At the GGA-PBE level, KCuBi2O6 (R32, rhombohedral) (remark: doubtful: the cell and its end members may not have kept one structure) shows an energy of mixing from CuBiO3 and KBiO3 in the R-3c structure of 75.94 meV/atom.